Computed values

the reaction Ta((CH3)3CN)(N(CH3)2)3* → Ta((CH3)3CN)(CH3NCH2)(N(CH3)2)2* + H* on Al-terminated Al3Ta(110) precovered with 15.1 H per nm², 1.86 nm² cell | harmonic transition-state theory on r²SCAN+rVV10//rev-vdW-DF2 (remark: the same calculation in rev-vdW-DF2 missed its lab check on clean surfaces' barriers; may be too fast, as any rise to the separated fragments isn't counted) | log10(k_1/s⁻¹), forward step, T = 200 °C -4.1 | log10(k_1/s⁻¹), forward step, T = 300 °C -1.2 | log10(k_1/s⁻¹), forward step, T = 400 °C 0.9 | log10 of the reactive uptake coefficient at 300 °C, excluding site blocking by the layer -11.5
loss of one H atom from adsorbed SiHCH3 to the surface, forming SiCH3* and H*, on Si-terminated Mo3Si(110) | harmonic transition-state theory on RPBE//rev-vdW-DF2 | log10(k_1/s⁻¹), forward step, T = 200 °C 10.2 | log10(k_1/s⁻¹), forward step, T = 300 °C 10.8 | log10(k_1/s⁻¹), forward step, T = 400 °C 11.3
ring-opening reaction of cyclo[C(CHC)CCCHCH]* to adsorbed CCHCHC(C)CHC over Ir(111) | harmonic transition-state theory on rev-vdW-DF2 (remark: this method missed its lab check on barriers; the saddle has no imaginary mode on a rigid slab; DFT didn't follow the whole path) | log10(k_1/s⁻¹), forward step, T = 200 °C 11.5 | log10(k_1/s⁻¹), forward step, T = 300 °C 11.8 | log10(k_1/s⁻¹), forward step, T = 400 °C 12.0 | base-10 logarithm of the reverse reaction rate constant in s⁻¹ at 300 °C 3.8
ScBr3 + AlI2 → AlBrI2 + ScBr2 reaction with all species adsorbed on Al/Sc-terminated Al3Sc(111) | harmonic transition-state theory on optB88-vdW//rev-vdW-DF2 (remark: the same calculation in rev-vdW-DF2 missed its lab check on barriers; the barrier may be too low, as DFT didn't follow the whole path) | log10 of the forward rate constant in s⁻¹ at 200 °C, per site at unit coverages 5.3 | log10 of the forward rate constant in s⁻¹ at 300 °C, per site at unit coverages 6.7 | log10 of the forward rate constant in s⁻¹ at 400 °C, per site at unit coverages 7.8 | lg(k_rev/s⁻¹) at 300 °C, site-normalised, unit coverages 13.1
ring-opening reaction of cyclo[CCHCH(O)CHCHCH]* to adsorbed CHCCHCHCHCHO over Ru(0001) | harmonic transition-state theory on RPBE//rev-vdW-DF2 | log10(k_1/s⁻¹), forward step, T = 200 °C 5.4 | log10(k_1/s⁻¹), forward step, T = 300 °C 6.9 | log10(k_1/s⁻¹), forward step, T = 400 °C 7.9 | base-10 logarithm of the reverse reaction rate constant in s⁻¹ at 300 °C -0.1
the reaction CCHCHCHC* → CHCHCHC* + C* on Rh(111) | harmonic transition-state theory on rev-vdW-DF2 (remark: this method missed its lab check on barriers) | log10(k_1/s⁻¹), forward step, T = 200 °C -4.7 | log10(k_1/s⁻¹), forward step, T = 300 °C -1.6 | log10(k_1/s⁻¹), forward step, T = 400 °C 0.5 | lg(k_rev/s⁻¹) at 300 °C, site-normalised, unit coverages 3.0
surface reaction CCHCHCHCHC_ads → CHCHCHC_ads + CHC_ads over Mo(110) | harmonic transition-state theory on RPBE//rev-vdW-DF2 | log10(k_1/s⁻¹), forward step, T = 200 °C 7.6 | log10(k_1/s⁻¹), forward step, T = 300 °C 8.6 | log10(k_1/s⁻¹), forward step, T = 400 °C 9.3 | lg(k_rev/s⁻¹) at 300 °C, site-normalised, unit coverages -0.2
the reaction CH3C(CH)OH* → CH3C(CH)O* + H* on Cu(111) | harmonic transition-state theory on r²SCAN+rVV10//rev-vdW-DF2 (remark: the same calculation in rev-vdW-DF2 missed its lab check on barriers) | log10(k_1/s⁻¹), forward step, T = 200 °C 6.6 | log10(k_1/s⁻¹), forward step, T = 300 °C 7.8 | log10(k_1/s⁻¹), forward step, T = 400 °C 8.6 | lg(k_rev/s⁻¹) at 300 °C, site-normalised, unit coverages 4.2